DFT results

compound & symmetry & system & theory & remark & result \\
\hline
α-cristobalite SiO$_2$(101) surface with 4.9 single silanol groups per nm² & - & Hf atom (in C6H19GaHfN3O2; bonded to O and 3 N) of the adsorbed product of the step Ga-O-H* + Hf(NMe2)4 → Ga-O-Hf(NMe2)3* + HNMe2 (earlier: GaMe3 binds at O-H and loses Me as CH4, then H2O replaces the grafted group's Me with OH, releasing CH4 (twice)), surface concentration Γ = 0.61 nm⁻² & PBEsol ΔSCF on r²SCAN+rVV10 geometries & not checked against measurements; the product may have lower forms; less sure for a transition metal in a compound & Hf 4f7/2 core-level binding energy shift relative to hafnium bonded to 4 nitrogen atoms in gas-phase tetrakis(dimethylamido)hafnium 0.61 eV \\
lone chromium atom on a free-standing one-layer 1T-ZrS$_2$ membrane with two S vacancies, one in each face and as near each other as possible & - & at the relaxed adatom position & r²SCAN+rVV10 & the spin state depends on the k-mesh & atomic moment of chromium by Hirshfeld analysis 4.18 μ_B; M$_{tot}$ 4 μ_B \\
amorphous gallium zinc oxide with an atomic Ga:Zn ratio of 1:5 & - & Zn atom (bonded to 4 O at 1.91 to 2.06 Å) (the higher in coupling of 2 such), no defects, quench #2 & r²SCAN & such values missed their lab check; a learned potential made the glass & nuclear quadrupole coupling constant C_Q of ⁶⁷Zn 23.5 MHz; electric field gradient asymmetry parameter 0.29 \\
F$_2$ adsorbed on a β-Si$_3$N$_4$(0001) surface terminated with 6.0 OH nm⁻² and 6.0 NH nm⁻² & - & intact molecule, surface coverage 0.67 nm^-2 & r²SCAN+rVV10 & the surface is metastable, as it has a lower form; at best metastable, as a reacted form is lower in r2SCAN+rVV10 & E$_{def}$(surface) 0.01 eV; molecular deformation energy on adsorption 0.01 eV; interaction energy of the strained adsorbate and surface in the distortion/interaction analysis -0.22 eV; nonlocal dispersion contribution to the adsorption energy -0.08 eV; adsorption-induced change in zero-point energy 0.02 eV; ω$_{max}$ of the adsorbate (harmonic) 895 cm-1 \\
α-Al$_2$O$_3$ & #167 & O self-interstitial complexed with a substitutional C impurity at the Al site ($\mathrm{O_{i}}$–$\mathrm{C_{Al}}$), charge -1, C1 symmetry, local vibrational mode: the highest of 3, shared by the defect's O and C & HSE06 at r²SCAN's lattice & its lab check passed, but had no case like this & harmonic vibrational frequency 2061 cm-1 \\
the reaction CH3C(CH)N* → CH3CN* + CH* on Ni(111) & - & - & r²SCAN+rVV10//rev-vdW-DF2 & the same calculation in rev-vdW-DF2 missed its lab check & activation energy (E$_a$) relative to the adsorbed reactant state 1.14 eV \\
Si & - & Pt in an interstitial position ($\mathrm{Pt_{i}}$), electrically neutral, 1x10^20 defects/cc & PBEsol (partly with r²SCAN force constants) + T-matrix and Boltzmann transport & the same calculation in r2SCAN missed its lab check; from a small supercell, whose images affect the defect strongly; rough, as an atom is too loosely held to be harmonic; rough, as it relaxed to another structure than r2SCAN's; that move may be an artifact of one k-point; rough, as its distortion may be an artifact of one k-point & average phonon-defect scattering rate at 1 THz 9.6 ns⁻¹; average phonon-defect scattering rate at 1.5 THz 30 ns⁻¹; average phonon-defect scattering rate at 2 THz 470 ns⁻¹; average phonon-defect scattering rate at 3 THz 95 ns⁻¹; average phonon-defect scattering rate at 4 THz 120 ns⁻¹; average phonon-defect scattering rate at 6 THz 130 ns⁻¹ \\
Rh adatom on suspended graphene with a V$_4$ vacancy (a C atom plus its three nearest neighbours) & - & - & HSE06+rVV10 on r²SCAN+rVV10 geometries & the same calculation in r2SCAN+rVV10 missed its lab check & depth of the deepest binding site below the free-atom energy (positive if bound) 4.86 eV; energy relative to an adatom on the pristine sheet at its deepest site -3.59 eV \\
Ru & #194 & In on Ru's site at the coherent twin boundary on (10-11) & PBEsol on r²SCAN geometries & not checked against measurements & segregation energy at the smaller site in the fault plane (negative = bound) -0.093 eV; minimum segregation energy among sites near the fault, negative if attractive -0.246 eV \\
hydroxylated monoclinic HfO2(-111), with 2.3 terminal OH and 2.3 bridging OH per nm² & - & surface Hf atom (bonded to 6 O, and to F of the adsorbate; 1.6 Å below the adsorbate-free surface's top heavy atom; one of 2 alike) beside intact adsorbed MoF6, coverage 0.76 per nm² & r²SCAN on r²SCAN+rVV10 geometries & partly dissociated, with a bond stretched by over 18% & Q$_{Bader}$ of Hf (ground state) 2.69 e; Bader charge on Hf in the core-hole state, including the charge of the hole 2.87 e \\
amorphous InGaZnO4 of low density (4.75 g/cm³) & - & O atom (bonded to 2 In and 1 Ga at 1.90 to 2.20 Å), defect-free, quenched sample 8 & r²SCAN with semicore states & such values missed their lab check; a learned potential made the glass & nuclear quadrupole coupling constant C_Q of ¹⁷O 5.26 MHz \\
amorphous silicon oxycarbide with 9% C and no H (modelled as Si42C10O64) & - & reaction Si-C + H2O → Si-OH + H-C of one molecule with one Si-C bond, at one 1.94 Å bond picked for a low transition state, with the attacked Si bonded to 3 O and 1 C, and the leaving C to 4 Si at angles of 106°, 110° and 114° to the bond & PBE0-D3(BJ) on r²SCAN+rVV10 geometries & not checked against measurements; the glass is a bond-switching model & energy of the pre-reaction complex relative to the gas-phase molecule and the bare glass -0.50 eV \\
BaAg & #62 & r2SCAN-optimized geometry with lattice parameters b < c < a & LAK & - & resistivity–mean free path product for transport along a, constant-λ approximation 35.8 ×10⁻¹⁶ Ω m²; product of bulk resistivity and electron mean free path for current along b, with constant mean free path 26.2 ×10⁻¹⁶ Ω m²; ρ₀λ product along c (constant mean free path approximation) 32.5 ×10⁻¹⁶ Ω m²; resistivity scaling figure of merit ρλ (constant-λ approximation, from orientation-averaged σ) 31.0 ×10⁻¹⁶ Ω m² \\
bare NiSi (010) substrate (Pnma axes, b < a, c) & - & surface Si atom (bonded to 4 Ni and Si, and to C of the adsorbate; level with the adsorbate-free surface's top heavy atom; one of 2 alike) beside reacted GaMe3 (split into CH3Ga (on Ni and Si) and 2 × CH3 (on Si)), surface concentration Γ = 0.89 nm⁻² & r²SCAN ΔSCF on r²SCAN+rVV10 geometries & its lab check passed, but had no case like this; the thin slab distorts; the surface is metastable, as it has a lower form; other products may be lower & Si 2p3/2 core-level binding energy (CLBE, Fermi-level reference, aligned to one measured peak) 99.30 eV; Si 2p3/2 CLS relative to the substrate component -0.27 eV; initial-state part of BE(Si 2p3/2) − BE(substrate Si 2p3/2) -0.40 eV; relaxation contribution to the Si 2p3/2 chemical shift with respect to the substrate peak 0.13 eV \\
amorphous indium zinc oxide with an atomic In:Zn ratio of 1:3 & - & Zn atom (bonded to 5 O; to 4 O without the defect; 2.91 Å from the defect) at an O vacancy (charge +2; the missing O was bonded to 1 In and 4 Zn; nearest metals Zn at 2.0 Å, Zn at 2.0 Å, In at 2.3 Å, Zn at 2.8 Å and Zn at 2.9 Å) & HSE06 on r²SCAN geometries & such values missed their lab check; a learned potential made the glass; the sign means little, as η is near 1 & nuclear quadrupole coupling constant C_Q of ⁶⁷Zn -17.4 MHz \\
single Cl$_2$ molecule on suspended graphene with a one-ring hexavacancy whose 6 edge carbons are substituted by oxygen & - & - & rev-vdW-DF2 on r²SCAN+rVV10 geometries & r2SCAN+rVV10 missed its lab check on the few such cases measured; some fragments have no bond to the sheet; one such state, which may not be the lowest & energy relative to the free gas (dissociated) 0.248 eV \\
an isolated pair of neutral Br and Nb atoms & - & lowest electronic state found, the interaction energy over the bare nuclei's repulsion & scalar-relativistic r²SCAN & not checked against measurements & screening function at an interatomic distance of 1.3 Å 0.00324; screening function at an interatomic distance of 1.4 Å 0.00222; screening function at an interatomic distance of 1.5 Å 0.00148; screening function at an interatomic distance of 1.6 Å 0.000938; screening function at an interatomic distance of 1.8 Å 0.000229; screening function at an interatomic distance of 2 Å -0.000171 \\
rutile-phase TiO$_2$ & - & (111) film at 50% of the full misfit strain on MoO$_2$, space group C2/c, ideal rutile axes with a ≤ b, single domain, T = 0 K, constant strain & GGA-PBEsol & the same calculation in r2SCAN+rVV10 missed its lab check; undoped rutile TiO2 comes out much too soft & large-signal ε$_r$ (E ⊥ film plane, ±1 MV/cm) 207; field-induced polarization perpendicular to the film at 1 MV/cm 18.21 μC/cm2; out-of-plane W$_{st}$ at 1 MV/cm 8.58 J/cm³ \\
perovskite polymorph of BiAlO$_3$ & - & unstressed R3c structure, pseudo-cubic axes ordered a ≤ b ≤ c & GGA-PBEsol & the same calculation in PBEsol on the r2SCAN+rVV10 structure missed its lab check & optical relative permittivity parallel to a 6.22; ion-clamped dielectric constant along b 6.23; high-frequency relative permittivity parallel to the c axis 6.23 \\
amorphous In-Ga-Zn-O (In:Ga:Zn = 2:1:1) & - & In atom (neighbours O at 2.08, 2.09, 2.12, 2.17 and 2.22 Å; nearest metal Zn at 3.02 Å; 2.47 Å from the defect) at an O vacancy (charge +2; the missing O was bonded to 2 In and 2 Ga; nearest metals In at 2.2 Å, In at 2.5 Å, Ga at 2.5 Å, Ga at 2.6 Å and In at 3.0 Å) & HSE06 ΔSCF on r²SCAN geometries & not checked against measurements; a learned potential made the glass; includes a lasting rearrangement of the glass; without the cell's charged background, about 0.2 eV higher per unit of positive charge & In 3d chemical shift in binding energy, referenced to the average of all In sites in the defect-free film 0.13 eV \\
amorphous In-Zn oxide (In:Zn = 2:1) & - & O atom (bonded to 4 In at 2.14 to 2.28 Å) (the 3rd highest in coupling of 3 such), defect-free, quenched sample 1 & LAK on r²SCAN geometries & such values missed their lab check; a learned potential made the glass & nuclear quadrupole coupling constant C_Q of ¹⁷O -1.83 MHz \\
AlN(10-10), with one F on each top Al and one H on each top N & - & surface Al atom (bonded to 4 N; 2.4 Å below the surface's top heavy atom; one of 6 alike) & HSE06 ΔSCF on r²SCAN+rVV10 geometries & its lab check passed, but had no case like this; its calibration, in a metal, may not carry over & Al 2p3/2 binding energy (referenced to the vacuum level, calibrated to one measured line) 80.24 eV \\
the gas-phase dissociative electron attachment e⁻ + CH2FI → CH2I + F⁻ & - & - & B2GP-PLYP-D3(BJ)//ωB97X-D3(BJ) & not checked against measurements & minimum energy thermochemically required for the reaction at 0 K 1.17 eV \\
gas-phase reaction AsH2(NiPr2) → AsH2 + NiPr2 & - & - & r²SCAN-D4//PBE0-D3(BJ) & not checked against measurements & bond dissociation enthalpy, ΔH_298 186.8 kJ mol⁻¹ \\
Sr and Zr co-doped wurtzite GaN (25% and 25% of cation sites, respectively) & - & zero external stress, random alloy modelled by one Ga$_{24}$Sr$_{12}$Zr$_{12}$N$_{48}$ SQS, no domain walls & HSE & not checked against measurements & elastic stiffness constant C$_{11}$ 186 GPa; elastic stiffness constant C$_{12}$ 105 GPa; elastic stiffness constant C$_{13}$ 90 GPa; elastic stiffness constant C$_{33}$ 153 GPa; elastic stiffness constant C$_{44}$ 55 GPa \\
amorphous In-Ga-Zn-O (In:Ga:Zn = 3:2:1) & - & Ga atom (bonded to 4 O; 2.98 Å from the defect) at interstitial H (charge -1; as a hydroxyl; nearest metals Zn at 2.5 Å, Ga at 2.5 Å, In at 2.7 Å, In at 2.8 Å and Ga at 3.0 Å) & r²SCAN & not checked against measurements; a learned potential made the glass; metals trap two of the electrons, and in HSE06 such forms are almost never as stable as charge +1; without the cell's charged background, about 0.2 eV higher per unit of positive charge; with the core hole its sign may differ & Ga 1s binding energy shift without final-state effects, relative to the Ga average in the defect-free film -0.05 eV; Ga 1s BE shift (initial state only, same atom, defective minus pristine) -0.08 eV \\
NbNiP & #62 & geometry optimized at the r²SCAN level, axis convention b < a < c & LAK & - & resistivity–mean free path product for transport along a, constant-λ approximation 42.6 ×10⁻¹⁶ Ω m²; product of bulk resistivity and electron mean free path for current along b, with constant mean free path 43.7 ×10⁻¹⁶ Ω m²; ρ₀λ product along c (constant mean free path approximation) 38.3 ×10⁻¹⁶ Ω m²; resistivity scaling figure of merit ρλ (constant-λ approximation, from orientation-averaged σ) 41.4 ×10⁻¹⁶ Ω m² \\
the gas-phase reaction [GaMe2Cl]2 → 2 GaMe2Cl & - & - & ωB97M(2)//PBE0-D3(BJ) & - & heat of dissociation at 298 K 108.5 kJ mol⁻¹ \\
two-atom system of uncharged N and Sb in free space & - & most stable electronic state found & scalar-relativistic r²SCAN & - & highest occupied molecular orbital energy at a separation of 0.45 Å -3.49 eV; highest occupied molecular orbital energy at a separation of 0.5 Å -3.37 eV; highest occupied molecular orbital energy at a separation of 0.6 Å -2.83 eV; highest occupied molecular orbital energy at a separation of 0.7 Å -2.46 eV; highest occupied molecular orbital energy at a separation of 0.8 Å -2.88 eV; highest occupied molecular orbital energy at a separation of 0.9 Å -3.13 eV \\
hydroxylated monoclinic ZrO2(-111), with 4.5 bridging OH per nm² & - & inhibitor layer of (dimethylamino)trimethylsilane (bound by SiMe3(NMe2) + H* → SiC3H9* + C2H7N), 1.33 nm² cell & optB88-vdW//r²SCAN+rVV10 & r2SCAN+rVV10 missed its lab check on layers' densities and losses & θ$_{sat}$, until sites run out or further molecules gain over 0.5 eV less than the first 3.0 molecules per nm² \\
gaseous FeI(CO)2⁺ & - & quintet, cation of: dicarbonyliodoiron & ωB97X-D3(BJ) & - & ZPVE 0.424 eV; min. harmonic vib. freq. 41 cm-1; maximum harmonic wavenumber ν̃_max 2342 cm-1 \\
subsurface interstitial H under the Mo(110) surface & - & the most weakly bound atom of an adsorbed layer of 10.7 H atoms/nm² (6 per cell), with the others left on the surface, most stable site 2.15 to 4.3 Å deep & r²SCAN+rVV10 on rescaled rev-vdW-DF2 geometries & the same calculation in rev-vdW-DF2 missed its lab check on pure metals & energy relative to the H adatom 1.30 eV \\